Q: What does DFT-r2SCAN give for CuMnZrS4 (Imma)?
A: The mean on-site force constant Φii of Cu is 72 N/m, the mean on-site force constant Φii of Mn is 104 N/m, the mean on-site force constant Φii of Zr is 134 N/m and the mean on-site force constant Φii of S is 119 N/m.

Task: estimate the r2SCAN + spin-orbit coupling result for mobile electrons in KBe2B3O7 (C2/c).
Answer: max. power factor/τ (T = 300 K) 3.3 ×10¹⁰ W/(m K² s), max. power factor/τ (T = 600 K) 9.0 ×10¹⁰ W/(m K² s) and max. power factor/τ (T = 900 K) 16 ×10¹⁰ W/(m K² s)